First-principles data

DD-PBE0 gives an O vacancy binding two H atoms in amorphous In-Ga-Zn-O (In:Ga:Zn = 1:3:6) (Fermi level at the conduction-band minimum, relative to ½O2 and ½H2) (remark: a learned potential made the glass; not checked against measurements) a root-mean-square deviation of the formation energy from its site average, charge +2 of 0.19 eV and a root-mean-square deviation of the formation energy from its site average, charge 0 of 0.40 eV. DD-PBE0 predicts that chlorine incorporated in place of oxygen in a low-density amorphous InGaZnO4 network (mass density 5.53 g/cm³) (Fermi level at the conduction-band minimum, relative to ½Cl2 and ½O2) (remark: a learned potential made the glass; not checked against measurements; some of its traps are shallow in r2SCAN, and may ionise in a larger cell) has a root-mean-square deviation of the formation energy from its site average, charge -1 of 0.64 eV. r2SCAN meta-GGA predicts that fluorine incorporated in place of oxygen in an amorphous oxide of In, Ga and Zn in the atomic ratio 2:1:1 (Fermi level at the conduction-band minimum, relative to ½F2 and ½O2) (remark: a learned potential made the glass; not checked against measurements; some sites trap no further electrons) has a root-mean-square deviation of the formation energy from its site average, charge +1 of 0.36 eV. r2SCAN meta-GGA gives an O vacancy binding two H atoms in amorphous In-Ga-Zn-O (In:Ga:Zn = 1:4:1) (Fermi level at the conduction-band minimum, relative to ½O2 and ½H2) (remark: a learned potential made the glass; not checked against measurements) a root-mean-square deviation of the formation energy from its site average, charge +2 of 0.49 eV and a root-mean-square deviation of the formation energy from its site average, charge 0 of 0.32 eV.